Computed values

| Formula | Space group | System | Method | Remark | Result |
|---|---|---|---|---|---|
| Sb | P63/mmc | - | optB88-vdW | - | density of states within about 0.2 eV of the Fermi level 0.718 states/eV per atom; mean Fermi velocity 10.28 10⁵ m/s |
| Fe4CoPdNi2 | Amm2 | +4.5% biaxial strain in the (001) plane, other dimensions held | PET-OMat-S (machine-learned potential) | - | energy relative to the unstrained cell 46.46 meV/atom; mean in-plane stress, positive in tension 12.95 GPa |
| L1₀-ordered AuAg | - | -3% uniaxial deformation along [100] | GGA-PBE | without LO-TO splitting | highest zone-center phonon frequency 146 cm-1 |
| Cs5Sr2As3 | I4/mmm | - | GGA-PBEsol | - | calculated band gap 0.26 eV |
| VTe2 | - | sheet | HSE | - | net magnetic moment 0.45 μB/atom |
| B31 nickel monosilicide | - | biaxial ε∥ = -0.5%, (001) plane | GGA-PBEsol | - | density of states within about 0.2 eV of the Fermi level 0.246 states/eV per atom; energy relative to the unstrained cell 0.667 meV/atom; mean in-plane stress, positive in tension -1.717 GPa |
| orthorhombic NbMoC2 | Pmm2 | - | PBEsol+SOC | - | density of states within about 0.2 eV of the Fermi level 0.639 states/eV per atom; mean Fermi velocity 3.533 10⁵ m/s |
| tetragonal HfFeCo3Ni3 | P4mm | - | DFT-LDA | - | net magnetic moment 0.94 μB/atom |
| orthorhombic GaAl2B3N6 | Amm2 | - | PBE+D3(BJ) | - | volume 10.0 Å³/atom |
| tetragonal WMoGe2Si2 | P4mm | - | PET-MAD-S 1.6 (machine-learned potential) | - | elastic constant C44 161.3 GPa; Poisson's ratio (Hill average) 0.168; longitudinal speed of sound in a polycrystal 6.444 km/s; transverse speed of sound in a polycrystal 4.072 km/s; elastic Debye temperature 551.5 K |
| Ga2AlAs3 | Imm2 | - | GGA-PBE | - | volume 23.9 Å³/atom |
| monoclinic Hf2TiS6 | C2/m | biaxial ε∥ = -2%, (001) plane | r²SCAN+D3(BJ) | - | hole mass (harmonic mean over directions) 0.314 m_e; energy relative to the unstrained cell 10.55 meV/atom; mean in-plane stress, positive in tension -3.943 GPa |
| rhombohedral ordered PdSe0.75S1.25 | R3 | biaxial ε∥ = -0.8%, (0001) plane | GGA-PBEsol | - | density of states within about 0.4 eV of the Fermi level 0.579 states/eV per atom; energy relative to the unstrained cell 1.034 meV/atom; mean in-plane stress, positive in tension -1.069 GPa |
| rhombohedral Li2TaNbO6 | R3 | +2.4% uniaxial deformation along [11-20] | GGA-PBEsol | - | mean electron effective mass 0.96 m_e |
| tetragonal GaAl2P3 | I-4m2 | - | GFN1-xTB (tight binding) | - | volume 21.8 Å³/atom |
| AlB2N3 | Cmc21 | -0.8% biaxial strain in the (010) plane | MACE-MPA-0 (machine-learned potential) | - | volume 7.3 Å³/atom |
| Os2AuZn4Ga | R-3m | - | PET-OMAD-S (machine-learned potential) | - | lowest optical phonon at the zone centre (negative if imaginary) 47.51 cm⁻¹ |
| orthorhombic TiGeSi2O8 | Immm | biaxial ε∥ = +1%, (100) plane | r²SCAN | - | calculated smallest direct gap 2.172 eV |
| rhombohedral ordered Sn0.2Si0.3Ge0.5 | R3m | - | GGA-PBEsol | - | lattice constant a 4.076 Å; lattice constant c 50.12 Å; density 4.730 g/cm³; mean distance to the nearest neighbour 2.442 Å |
| tetragonal Cu2Co2N | P4/mmm | - | GGA-PBE | doubtful | density of states within about 0.2 eV of the Fermi level 1.174 states/eV per atom |
| trigonal ZrSnSe4 | P-3m1 | biaxial ε∥ = -1%, (0001) plane | PBE0 | - | calculated smallest direct gap 2.331 eV |
| orthorhombic Ba2InSbSe5 | Cmc21 | +1.5% uniaxial deformation along [001] | GGA-PBEsol | - | longest distance from In to its first shell of neighbours 2.670 Å; mean transverse strain -0.499 % |
| 4H-silicon carbide | P63mc | biaxial ε∥ = +1.2%, (0001) plane | EDIP (force field) | - | lowest optical phonon at the zone centre (negative if imaginary) 203.8 cm⁻¹ |
| monoclinic Ca3Fe2Zn2P4 | C2/m | - | GGA-PBE | - | net magnetic moment 0.00 μB/atom |